First-principles data

[HSE06] Cu2InGaSe4 (I-4): density = 5.045 g/cm³, mean distance to the nearest neighbour = 2.339 Å, lattice constant a = 5.687 Å, lattice constant c = 12.77 Å, mean distance from In to its 4 nearest neighbours = 2.638 Å, mean distance from Ga to its 4 nearest neighbours = 2.453 Å
[r2SCAN] Fe4AsPO11 (P1) (remark: not the ground state): density = 4.491 g/cm³, mean distance to the nearest neighbour = 1.729 Å, lattice constant a = 5.032 Å, lattice constant b = 6.458 Å, lattice constant c = 6.559 Å, mean distance from As to its 4 nearest neighbours = 1.697 Å
[PBEsol] ordered Mg4AuCu2Al0.5Ga0.5 (P2/m): density = 5.918 g/cm³, mean distance to the nearest neighbour = 2.727 Å, mean distance from Ga to its 8 nearest neighbours = 2.788 Å, mean distance from Al to its 8 nearest neighbours = 2.826 Å
[PBEsol] ordered Ir2Te1.25S1.75 (P1): density = 10.77 g/cm³, mean distance to the nearest neighbour = 2.418 Å, lattice constant a = 6.384 Å, lattice constant b = 6.528 Å, lattice constant c = 8.881 Å, mean distance from S to its 4 nearest neighbours = 2.477 Å
[r2SCAN] Rh3Cu3Ag (Cmcm): density = 10.77 g/cm³, mean distance to the nearest neighbour = 2.603 Å, lattice constant a = 3.813 Å, lattice constant b = 25.75 Å, lattice constant c = 3.813 Å, mean distance from Cu to its 12 nearest neighbours = 2.654 Å
[r2SCAN] Co3Ag2PdSb6 (R-3): density = 8.744 g/cm³, mean distance to the nearest neighbour = 2.599 Å, lattice constant a = 6.990 Å, lattice constant c = 16.55 Å, mean distance from Pd to its 8 nearest neighbours = 2.808 Å, mean distance from Ag to its 8 nearest neighbours = 2.845 Å
[r2SCAN] ordered Ba5As1.5P1.5 (Amm2): density = 4.757 g/cm³, mean distance to the nearest neighbour = 3.285 Å, lattice constant a = 7.726 Å, lattice constant b = 16.27 Å, lattice constant c = 9.388 Å, mean distance from As to its 7 nearest neighbours = 3.395 Å
[r2SCAN] Cu2PtNiAl4 (P4/mmm): density = 7.829 g/cm³, mean distance to the nearest neighbour = 2.532 Å, lattice constant a = 5.893 Å, lattice constant c = 2.985 Å, mean distance from Pt to its 8 nearest neighbours = 2.627 Å, mean distance from Cu to its 8 nearest neighbours = 2.564 Å
[r2SCAN+D3(BJ)] ordered Hf0.25Zr0.25Ti0.5S2 (P2/m): density = 4.152 g/cm³, mean distance to the nearest neighbour = 2.455 Å, lattice constant a = 6.115 Å, lattice constant b = 3.531 Å, lattice constant c = 11.52 Å, β of the conventional cell = 90.08 °
[r2SCAN] CaPb2SnTe2S2 (P2/m): density = 6.190 g/cm³, mean distance to the nearest neighbour = 3.076 Å, lattice constant a = 7.616 Å, lattice constant b = 4.379 Å, lattice constant c = 7.619 Å, β of the conventional cell = 109.6 °
[PBEsol] Fe4CoSb4 (I4/m): density = 8.261 g/cm³, mean distance to the nearest neighbour = 2.492 Å, lattice constant a = 9.045 Å, lattice constant c = 3.780 Å, mean distance from Fe to its 9 nearest neighbours = 2.559 Å, mean distance from Co to its 9 nearest neighbours = 2.547 Å
[r2SCAN+D3(BJ)] ordered ZrTe2.5S0.5 (Pm): density = 6.258 g/cm³, mean distance to the nearest neighbour = 2.758 Å, lattice constant a = 5.804 Å, lattice constant b = 3.895 Å, lattice constant c = 10.10 Å, β of the conventional cell = 97.84 °
[r2SCAN] Cr12Fe2Ru (I4/m): density = 8.067 g/cm³, mean distance to the nearest neighbour = 2.426 Å, lattice constant a = 6.351 Å, lattice constant c = 8.540 Å, mean distance from Ru to its 14 nearest neighbours = 2.656 Å, mean distance from Fe to its 14 nearest neighbours = 2.623 Å
[r2SCAN] Sc2CoSiGe (C2/m): density = 5.073 g/cm³, mean distance to the nearest neighbour = 2.481 Å, lattice constant a = 9.900 Å, lattice constant b = 3.950 Å, lattice constant c = 9.537 Å, β of the conventional cell = 118.8 °
[PBEsol] ordered Ba2Zn0.25Hg0.75As0.5P1.5 (P1): density = 5.864 g/cm³, mean distance to the nearest neighbour = 2.836 Å, lattice constant a = 8.738 Å, lattice constant b = 8.886 Å, lattice constant c = 9.085 Å, mean distance from Hg to its 4 nearest neighbours = 2.772 Å
[r2SCAN] NbV2B6 (R-3m): density = 5.750 g/cm³, mean distance to the nearest neighbour = 1.939 Å, lattice constant a = 5.251 Å, lattice constant c = 9.421 Å, mean distance from V to its 12 nearest neighbours = 2.348 Å, mean distance from Nb to its 12 nearest neighbours = 2.357 Å
[r2SCAN] Ta3VCu2 (Amm2): density = 13.09 g/cm³, mean distance to the nearest neighbour = 2.668 Å, lattice constant a = 3.494 Å, lattice constant b = 4.160 Å, lattice constant c = 12.58 Å, mean distance from V to its 14 nearest neighbours = 2.904 Å
[HSE06] SrZn2Sb2O8 (P-3): density = 4.342 g/cm³, mean distance to the nearest neighbour = 1.926 Å, lattice constant a = 5.667 Å, lattice constant c = 8.111 Å, mean distance from Zn to its 4 nearest neighbours = 1.956 Å
[r2SCAN] Sn3SiSe5O3 (C2): density = 4.818 g/cm³, mean distance to the nearest neighbour = 2.121 Å, lattice constant a = 7.545 Å, lattice constant b = 10.71 Å, lattice constant c = 7.062 Å, β of the conventional cell = 92.59 °
[r2SCAN] ordered Ba2Si0.5Ge0.5Te4 (Pm): density = 5.137 g/cm³, mean distance to the nearest neighbour = 2.821 Å, lattice constant a = 7.684 Å, lattice constant b = 7.691 Å, lattice constant c = 9.630 Å, β of the conventional cell = 108.4 °
[r2SCAN] Fe2Co3Pt3Ni4 (P-1): density = 12.54 g/cm³, mean distance to the nearest neighbour = 2.493 Å, lattice constant a = 5.184 Å, lattice constant b = 5.714 Å, lattice constant c = 5.805 Å, mean distance from Pt to its 12 nearest neighbours = 2.605 Å
[r2SCAN] ZnPbSe2 (P4/mmm): density = 7.279 g/cm³, mean distance to the nearest neighbour = 2.898 Å, mean distance from Pb to its 6 nearest neighbours = 2.907 Å, mean distance from Zn to its 6 nearest neighbours = 2.907 Å
[r2SCAN] TaNb2Mo8 (C2/m): density = 10.57 g/cm³, mean distance to the nearest neighbour = 2.735 Å, lattice constant a = 16.27 Å, lattice constant b = 3.186 Å, lattice constant c = 7.126 Å, β of the conventional cell = 105.2 °
[r2SCAN] La4Ir4Zn3Pd (P2/m): density = 11.73 g/cm³, mean distance to the nearest neighbour = 2.774 Å, lattice constant a = 5.155 Å, lattice constant b = 5.759 Å, lattice constant c = 7.771 Å, β of the conventional cell = 92.73 °
[r2SCAN] Lu6In2S7O5 (P1): density = 6.780 g/cm³, mean distance to the nearest neighbour = 2.291 Å, lattice constant a = 6.928 Å, lattice constant b = 7.376 Å, lattice constant c = 7.616 Å, mean distance from O to its 4 nearest neighbours = 2.329 Å
[r2SCAN] Bi4YIn3O12 (P1): density = 8.374 g/cm³, mean distance to the nearest neighbour = 2.175 Å, lattice constant a = 5.667 Å, lattice constant b = 6.033 Å, lattice constant c = 8.475 Å, mean distance from In to its 6 nearest neighbours = 2.201 Å
[HSE06] Ca2Mn2VO8 (C2): density = 4.065 g/cm³, mean distance to the nearest neighbour = 1.926 Å, lattice constant a = 11.04 Å, lattice constant b = 5.951 Å, lattice constant c = 4.894 Å, β of the conventional cell = 110.3 °
[r2SCAN] Ca4PdPt3In2 (P1): density = 7.915 g/cm³, mean distance to the nearest neighbour = 2.811 Å, lattice constant a = 5.693 Å, lattice constant b = 5.803 Å, lattice constant c = 8.143 Å, mean distance from Pt to its 10 nearest neighbours = 2.994 Å
[PBEsol] MnAgIn2Se2S2 (Fmm2): density = 5.061 g/cm³, mean distance to the nearest neighbour = 2.445 Å, lattice constant a = 8.298 Å, lattice constant b = 8.544 Å, lattice constant c = 11.38 Å, mean distance from Se to its 4 nearest neighbours = 2.599 Å
[PBEsol] Ti2WCo3AlGe2 (Pm): density = 8.742 g/cm³, mean distance to the nearest neighbour = 2.427 Å, lattice constant a = 6.058 Å, lattice constant b = 3.696 Å, lattice constant c = 6.080 Å, β of the conventional cell = 118.7 °
[r2SCAN] TlHgInBr3Cl3 (P1): density = 4.809 g/cm³, lattice constant b = 6.955 Å, mean distance from Br to its 2 nearest neighbours = 2.731 Å
[PBEsol] Ni6ZnGe (P4/mmm): density = 9.295 g/cm³, mean distance to the nearest neighbour = 2.482 Å, mean distance from Ge to its 12 nearest neighbours = 2.488 Å, mean distance from Zn to its 12 nearest neighbours = 2.497 Å